Computed values

According to r²SCAN, an In atom (bonded to 6 O; 2.94 Å from the defect) at an O vacancy holding two H (charge 0; as two H on metals; the missing O was bonded to 3 In and 1 Zn; nearest metals Zn at 1.9 Å, In at 2.2 Å, In at 2.2 Å, In at 2.3 Å and Zn at 3.0 Å) in InGaZnO₄ in the amorphous phase (remark: such values missed their lab check, which had only other elements; a learned potential made the glass) has a ¹¹⁵In quadrupolar coupling constant C_Q of -286 MHz and an EFG asymmetry parameter η of 0.74.